rhombohedral GdNa3Br6 (space group R3), under uniaxial strain of -0.75% in the [0001] direction by PET-OMat-S (machine-learned potential) -> energy relative to the unstrained cell 0.098 meV/atom, uniaxial stress, positive in tension -0.129 GPa
tetragonal TiVCN (space group P4/mmm), [001] axis strained by +2%, remaining dimensions unchanged by GFN1-xTB (tight binding) -> energy relative to the unstrained cell 4.735 meV/atom, uniaxial stress, positive in tension 7.562 GPa
hexagonal Tl2Ba (space group P63/mmc), +1% (0001) biaxial strain by LDA -> energy relative to the unstrained cell 1.789 meV/atom, mean in-plane stress, positive in tension 0.872 GPa
tetragonal NbAlMg4O8 (space group I-4), shear strain of +1.12% between the [001] and [100] directions by PBE -> energy relative to the unstrained cell 0.272 meV/atom, shear stress 0.606 GPa
Ge5Si3 (space group P3m1), -3.6% uniaxial strain along [0001], other dimensions held by r2SCAN -> energy relative to the unstrained cell 17.95 meV/atom, uniaxial stress, positive in tension -7.492 GPa
tetragonal TiHfSr2O6 (space group I4/m), +2% (110) biaxial strain by PBEsol+U -> energy relative to the unstrained cell 11.87 meV/atom, mean in-plane stress, positive in tension 7.151 GPa
inverse perovskite InSc3N, -3% (001) biaxial strain by PET-MAD-S 1.6 (machine-learned potential) -> energy relative to the unstrained cell 21.13 meV/atom, mean in-plane stress, positive in tension -7.080 GPa
CuCl2, two-dimensional crystal, ε_biax = +2% in plane by CHGNet 0.3.0 (machine-learned potential) -> energy relative to the unstrained cell 3.033 meV/atom, mean in-plane stress, positive in tension 0.555 N/m